The neutral lithium interstitial in W3MoS8 in #25 (24-atom simulation cell) was studied in PBE+D3(BJ), where its maximum host-atom displacement equals 0.941 Å. the MnCoGe(11-20) surface in #194 (film 6.0 angstroms in thickness) was studied in PBEsol, where its electronic density of states near the Fermi level (within about 0.2 eV) equals 0.915 states/eV per atom and its largest on-site spin moment equals 2.855 Bohr magnetons. Within PBE, RuRhCo2 in #123 is found to have a theoretical energy gap of 0.00 eV. A neutral vacant oxygen site (site 2 of 6) in Cd3Ga2O6 in #8 (33-atom simulation cell) was studied in LDA, where its theoretical largest gap near EF equals 0.511 eV and its theoretical gap between the highest occupied and lowest unoccupied levels equals 0.511 eV. The neutral hydrogen interstitial in VGe3 in #223 (32-atom simulation cell) was studied in PBEsol (remark: doubtful: the result may have an error that comes from the set-up or the analysis), where its largest on-site spin moment equals 0.877 Bohr magnetons. Within r2SCAN, SnSi3Ge4 in #215 is found to have an E_f of 0.07 eV per atom. the C49 ZrSi2(001) surface (film 9.1 angstroms in thickness) was studied in r2SCAN, where its theoretical energy gap equals 0.00 eV. As measured, bulk ZrSi2 (Cmcm) has a band gap of 0 eV (metallic, no gap). Neutral antisite magnesium on the silicon sublattice in Mg2SnSiN4 in #82 (32-atom simulation cell) was studied in PBEsol, where its mean outward relaxation of the nearest neighbours around the defect equals 0.259 Å and its maximum host-atom displacement equals 0.261 Å. the IrGa3(100) surface in #136 (film 13.0 angstroms in thickness) was studied in PBEsol, where its surface formation energy equals 1.61 J/m2. Ba2RuSnO6 in #225 was studied in MACE-MPA-0 (machine-learned potential), where its E_f equals -2.05 eV per atom. the monoclinic ZrO2(010) surface (film 13.1 angstroms in thickness) was studied in PBE, where its average nearest-neighbour interatomic distance equals 2.055 Å, its distance between the top and bottom atomic planes of the slab equals 12.09 Å and its shortest interatomic distance equals 1.929 Å. Within HSE06, trigonal Te in #154 is found to have a theoretical energy gap of 0.82 eV. Experiment gives it a band gap of 0.34 eV (300 K). Within PBE, the (111) surface of NiSi2 in Fm-3m (6.3 Å film) is found to have a surface formation energy of 1.04 J/m2. the Ni2Cu3(001) surface in #71 (film 12.4 angstroms in thickness) was studied in optB88-vdW (remark: doubtful: it includes the strain energy of another functional's geometry), where its surface formation energy equals 1.79 J/m2. Within PBEsol, CsInTe3 in P21/c (remark: doubtful) is found to have a b of 13.09 Å. Within PBEsol, Cs4SnS4 in P-43m is found to have a lattice parameter a of 6.925 Å, a ρ of 3.893 g/cm3, an average nearest-neighbour interatomic distance of 2.888 Å and an average distance between each S atom and its closest neighbour of 2.414 Å. Within PBEsol, a neutral vacant magnesium site in MgCd3Se2Te2 in #6 (supercell size: 32 atoms, reference: pure elements) is found to have an energy of formation of 3.46 eV. Within HSE06, the SrAlSnH(11-20) surface in #156 (film 4.5 angstroms in thickness) is found to have a theoretical smallest valence-to-conduction band gap at the same k-point of 1.406 eV. Within EAM (force field), L12 Pd3Au is found to have a Debye temperature from elastic constants of 233.5 K. Within RPBE, a neutral vacant titanium site in Ti2MnCo in #225 (32-atom simulation cell) is found to have an electronic density of states near the Fermi level (within about 0.4 eV) of 0.662 states/eV per atom. Within PBE, the Si2CN4(100) surface in #41 (film 5.5 angstroms in thickness) is found to have a theoretical smallest valence-to-conduction band gap at the same k-point of 3.628 eV. Within LDA, substitutional chlorine on the tellurium site in CdTe in #160 (+1% equibiaxial strain parallel to (111), Cl doping level 12.5%) is found to have a theoretical gap between the highest occupied and lowest unoccupied levels of 0.000 eV. Neutral antisite nitrogen on the phosphorus sublattice in Ga2NP in #160 (28-atom simulation cell) was studied in PBEsol, where its electronic density of states near the Fermi level (within about 0.4 eV) equals 0.056 states/eV per atom. An ultrathin sheet of In6TeSe2S3 in #8 (thickness 1 layer) was studied in HSE06, where its theoretical smallest valence-to-conduction band gap at the same k-point equals 2.390 eV.